Simulation summary

DFT (r2SCAN) predicts that ordered Ge0.5Si0.5O2 (#4) ([100] axis strained uniaxially by +1.5%) has an atomic volume of 15.6 Å³/atom.